LAK on r2SCAN geometries gives a Zn atom (bonded to 4 O at 1.97 to 2.08 Å) in a-InGaZnO4 at a low density of 4.75 g/cm³ (melt-quench model no. 3, without defects) (remark: such values missed their lab check; a learned potential made the glass) a zinc-67 quadrupolar coupling C_Q of 11.8 MHz.